Calculated properties

## rhombohedral Fe2OSe (#166), on the lattice of Cd2OSe
DFT (PBEsol) results
mean distance to the nearest neighbour: 2.471 Å
mean distance from the Fe site to its 6 nearest neighbours: 2.563 Å

## WMoO6 (P4mm), +2% biaxial strain in the (001) plane, other dimensions held
DFT (PBEsol) results
mean distance to the nearest neighbour: 1.824 Å
longest distance from Mo to its first shell of neighbours: 1.920 Å

## cubic LaAlO3, +1.12% shear strain between [001] and [110]
DFT (PBE) results
mean distance to the nearest neighbour: 2.062 Å
shortest distance from O to its first shell of neighbours: 1.906 Å
longest distance from O to its first shell of neighbours: 1.906 Å

## hexagonal Al2NI (#187), on the lattice of Ga2NI
r2SCAN+rVV10 results
mean distance to the nearest neighbour: 2.426 Å
mean distance from the Al site to its first shell of neighbours: 2.124 Å

## tetragonal Co2HfGa2 (#139), +2% uniaxial strain along [001], other dimensions held
DFT (PBEsol) results
mean distance to the nearest neighbour: 2.428 Å
shortest distance from Hf to its first shell of neighbours: 2.962 Å
longest distance from Hf to its first shell of neighbours: 3.117 Å

## Sr2Nb2O7 (Cmc21), -1.5% biaxial strain in the (100) plane, other dimensions held
r2SCAN meta-GGA results
mean distance to the nearest neighbour: 2.006 Å
shortest distance from Nb to its first shell of neighbours: 1.812 Å
longest distance from Nb to its first shell of neighbours: 2.288 Å

## orthorhombic CdHgSTe (#25), +2% biaxial strain in the (001) plane, other dimensions held
r2SCAN meta-GGA results
mean distance to the nearest neighbour: 2.686 Å
shortest distance from Cd to its first shell of neighbours: 2.621 Å
longest distance from Cd to its first shell of neighbours: 2.847 Å

## monoclinic TiV3O8 (#10), -2.25% biaxial strain in the (001) plane, other dimensions held
DFT (PBEsol) results
mean distance to the nearest neighbour: 1.878 Å
shortest distance from V to its first shell of neighbours: 1.857 Å
longest distance from V to its first shell of neighbours: 1.921 Å

## tetragonal CdIn2Te4 (#82), on the lattice of CdGa2Te4
DFT-LDA results
mean distance to the nearest neighbour: 2.740 Å
mean distance from the In site to its 4 nearest neighbours: 2.748 Å

## monoclinic Cd3ZnSSe3 (#6), on the lattice of Mn3ZnSSe3
DFT (PBE) results
mean distance to the nearest neighbour: 2.446 Å
mean distance from the Cd site to its 4 nearest neighbours: 2.555 Å

## tetragonal ordered Hf0.5Zr0.5O2 (#115), on the lattice of HfGeO4
DFT (PBE) results
mean distance to the nearest neighbour: 2.024 Å
mean distance from the Zr site to its 4 nearest neighbours: 2.030 Å

## orthorhombic ordered Sc0.75In0.25N (#47), +3% shear strain between [100] and [010]
DFT (PBE) results
mean distance to the nearest neighbour: 2.261 Å
shortest distance from Sc to its first shell of neighbours: 2.230 Å
longest distance from Sc to its first shell of neighbours: 2.291 Å

## AlSbP2Br2 (P2/m), on the lattice of AlSbP2Cl2
DFT (PBEsol) results
mean distance to the nearest neighbour: 2.402 Å
mean distance from the Br site to its 4 nearest neighbours: 2.754 Å

## orthorhombic GaAlNP (#25), +1% biaxial strain in the (010) plane, other dimensions held
DFT (PBE) results
mean distance to the nearest neighbour: 2.101 Å
shortest distance from N to its first shell of neighbours: 1.997 Å
longest distance from N to its first shell of neighbours: 2.102 Å

## rhombohedral PbVGe2 (#160), on the lattice of PbSiGe2
DFT (PBE) results
mean distance to the nearest neighbour: 2.777 Å
mean distance from the V site to its 4 nearest neighbours: 2.683 Å

## hexagonal EuIn2As2 (#194), +2% uniaxial strain along [1-100], other dimensions held
DFT (PBEsol) results
mean distance to the nearest neighbour: 2.782 Å
shortest distance from As to its first shell of neighbours: 2.717 Å
longest distance from As to its first shell of neighbours: 3.057 Å

## TiSe2O6 (P21/c), +3% biaxial strain in the (100) plane, other dimensions held
DFT (PBE) results
mean distance to the nearest neighbour: 1.753 Å
shortest distance from Ti to its first shell of neighbours: 1.969 Å
longest distance from Ti to its first shell of neighbours: 1.999 Å

## monoclinic Ta2PSbS2 (#8), +2.25% shear strain between [010] and [100]
DFT (PBE) results
mean distance to the nearest neighbour: 2.513 Å
shortest distance from Sb to its first shell of neighbours: 2.593 Å
longest distance from Sb to its first shell of neighbours: 3.351 Å

## trigonal Hg2Zn2S3Se (#156), +2.4% biaxial strain in the (11-20) plane, other dimensions held
DFT (PBE) results
mean distance to the nearest neighbour: 2.486 Å
shortest distance from Zn to its first shell of neighbours: 2.376 Å
longest distance from Zn to its first shell of neighbours: 2.545 Å

## tetragonal Hf2GeSiO8 (#119), on the lattice of Hf2SnSiO8
DFT (PBE) results
mean distance to the nearest neighbour: 1.805 Å
mean distance from the Ge site to its 4 nearest neighbours: 1.789 Å

## orthorhombic PbCdS2 (#31), on the lattice of PbCdSe2
DFT (PBEsol) results
mean distance to the nearest neighbour: 2.681 Å
mean distance from the S site to its first shell of neighbours: 2.891 Å

## cubic La3AlC (#221), +3% biaxial strain in the (001) plane, other dimensions held
DFT (PBE) results
mean distance to the nearest neighbour: 2.859 Å
shortest distance from C to its first shell of neighbours: 2.601 Å
longest distance from C to its first shell of neighbours: 2.679 Å

## PtHgSe2 (C2/m)
DFT (PBE) results
mean distance to the nearest neighbour: 2.490 Å
lattice constant b: 3.700 Å
lattice constant c: 6.424 Å
β of the conventional cell: 105.1 °
mean distance from the Hg site to its 2 nearest neighbours: 2.547 Å

## orthorhombic Hf2N2O (#36), on the lattice of Ti2N2O
DFT (PBEsol) results
mean distance to the nearest neighbour: 1.973 Å
mean distance from the Hf site to its 4 nearest neighbours: 2.055 Å

## monoclinic ZrTiV2Co4Si4 (#6), +2% biaxial strain in the (001) plane, other dimensions held
DFT (PBE) results
mean distance to the nearest neighbour: 2.401 Å
shortest distance from Si to its first shell of neighbours: 2.277 Å
longest distance from Si to its first shell of neighbours: 2.748 Å

## ordered GaTe0.5Se0.5, isolated sheet, +4.5% uniaxial strain along a shortest lattice vector
DFT (PBE) results
mean distance to the nearest neighbour: 2.539 Å
height between the outermost atoms: 4.857 Å
shortest distance from Te to its first shell of neighbours: 2.662 Å
longest distance from Te to its first shell of neighbours: 2.688 Å
transverse strain in the plane: -1.023 %

## rhombohedral La2PbSnO6 (#148), +2.4% uniaxial strain along [11-20], other dimensions held
DFT (PBE) results
mean distance to the nearest neighbour: 2.218 Å
shortest distance from La to its first shell of neighbours: 2.370 Å
longest distance from La to its first shell of neighbours: 2.609 Å

## wolframite-type NiWO4, +1.5% biaxial strain in the (001) plane, other dimensions held
r2SCAN meta-GGA results
mean distance to the nearest neighbour: 1.888 Å
shortest distance from Ni to its first shell of neighbours: 2.050 Å
longest distance from Ni to its first shell of neighbours: 2.104 Å

## monoclinic LiPd2FeO4 (#12), +3% biaxial strain in the (010) plane, other dimensions held
DFT (PBE) results
mean distance to the nearest neighbour: 1.939 Å
shortest distance from O to its first shell of neighbours: 1.874 Å
longest distance from O to its first shell of neighbours: 2.089 Å

## PbTiO3 (R3m), +2% uniaxial strain along [0001], other dimensions held
DFT (PBEsol) results
mean distance to the nearest neighbour: 1.988 Å
shortest distance from O to its first shell of neighbours: 1.862 Å
longest distance from O to its first shell of neighbours: 2.140 Å

## ReSTe, sheet
DFT (PBE) results
mean distance to the nearest neighbour: 2.516 Å
height between the outermost atoms: 3.523 Å
lattice constant a: 3.262 Å
mean distance from the Re site to its 6 nearest neighbours: 2.589 Å

## cubic TiC (#225), on the lattice of ZrC
DFT (PBEsol) results
mean distance to the nearest neighbour: 2.336 Å
mean distance from the Ti site to its 6 nearest neighbours: 2.336 Å